- fcc palladium: PBE+SOC N(E) within ~0.2 eV of E$_{F}$ 2.063 states/eV per atom, average electron speed at the Fermi level 2.882 10⁵ m/s